First-principles data

Q: What does HSE06 on r2SCAN geometries give for an In atom (neighbours O at 2.05, 2.10, 2.14, 2.16, 2.41 and 2.60 Å; nearest metal Zn at 2.91 Å; 3.26 Å from the defect) at interstitial H (charge +1; as a hydroxyl; nearest metals Zn at 2.3 Å, In at 2.5 Å, Zn at 2.8 Å, In at 2.9 Å and Zn at 3.1 Å) in amorphous InGaZnO4 generated with a cooling rate of 270 K/ps (remark: such values missed their lab check, which had only other elements; a learned potential made the glass)?
A: The C_Q(¹¹⁵In) is -147 MHz and the electric-field-gradient (EFG) asymmetry η is 0.42.